cobalt disilicide (I4/mcm, #140) (pressure: 3 GPa) was studied in r²SCAN, where its (V − V<sub>0</sub>)/V<sub>0</sub> equals -1.486 %.

Within r²SCAN, hexagonal lithium iodate (pressure: 2.5 GPa) is found to have a (V − V<sub>0</sub>)/V<sub>0</sub> of -5.667 %.

Within r2SCAN+D3(BJ), ordered WS<sub>1.25</sub>Se<sub>0.75</sub> (P3m1, #156) (pressure: 0.5 GPa) is found to have a (V − V<sub>0</sub>)/V<sub>0</sub> of -1.074 %.

SnGe2Sb2Te6 (R3m) (at 6 GPa) was studied in r2SCAN+rVV10, where its (V − V<sub>0</sub>)/V<sub>0</sub> equals -11.67 %.

La2Pd2GeAs (P-6m2) (at 1 GPa) was studied in r²SCAN, where its (V − V<sub>0</sub>)/V<sub>0</sub> equals -1.060 %.

Within r²SCAN, CdZn<sub>5</sub>S<sub>4</sub>Se<sub>2</sub> (P3m1, #156) (pressure: 0.5 GPa) is found to have a (V − V<sub>0</sub>)/V<sub>0</sub> of -0.697 %.

SnGe (P3m1) (at 3 GPa) was studied in r²SCAN, where its (V − V<sub>0</sub>)/V<sub>0</sub> equals -5.034 %.

Within GGA-PBEsol, barium zincate (R-3m, #166) (pressure: 2 GPa) is found to have a (V − V<sub>0</sub>)/V<sub>0</sub> of -3.578 %.

Within HSE, ScInAl<sub>2</sub>O<sub>6</sub> (P-3m1, #164) (pressure: 8 GPa) is found to have a (V − V<sub>0</sub>)/V<sub>0</sub> of -3.455 %.

Within HSE, K2BaTa2O7 (I4/mmm) (at 8 GPa) is found to have a (V − V<sub>0</sub>)/V<sub>0</sub> of -6.141 %.

Within HSE, YSc<sub>2</sub>AlN<sub>4</sub> (R-3m, #166) (pressure: 9 GPa) is found to have a (V − V<sub>0</sub>)/V<sub>0</sub> of -3.870 %.

Within HSE, Ba3Al2MoO9 (P-3m1) (at 4 GPa) is found to have a (V − V<sub>0</sub>)/V<sub>0</sub> of -2.465 %.